Simulation summary

Formula, System, Theory, Remark, Atom-to-atom spread (1σ) of the initial-state Ga 1s shift [eV], Most negative Ga 1s core-level binding-energy shift from the average (initial-state approximation) [eV], Most positive initial-state Ga 1s chemical shift from the average binding energy of these gallium atoms [eV]
non-crystalline In–Ga–Zn oxide with [In]:[Ga]:[Zn] = 3:1:1, "14 Ga atoms, defect-free, quenched sample 5", r²SCAN, not checked against measurements; a learned potential made the glass, 0.23, -0.29, 0.58
amorphous gallium-zinc oxide (2:1 Ga:Zn), "48 Ga atoms, defect-free, quenched sample 5", r²SCAN, not checked against measurements; a learned potential made the glass, 0.24, -0.49, 0.42